Simulation summary

crystal & system & theory & remark & result \\
\hline
polar orthorhombic Hf₀.₅Zr₀.₅O₂ (space group Pca2_1) with 12.5% of the cations replaced by Sc and 12.5% by Nb & stress-free, one Hf₁₂Zr₁₂Sc₄Nb₄O₆₄ SQS, monodomain, 1 = long axis, 3 = polarization direction with fluorite as the nonpolar reference & hybrid DFT (HSE06) & not checked against measurements & stiffness matrix element C44 89 GPa; stiffness matrix element C55 77 GPa; stiffness matrix element C66 120 GPa \\
Al at the (112̄4)[11̄00] symmetric tilt grain boundary in hcp Ru & 1.55 solutes per nm² of boundary & DFT (r2SCAN) & this method missed its lab check & min. E_seg, E(most stable segregation site) − E(most stable site in bulk Ru) -0.52 eV \\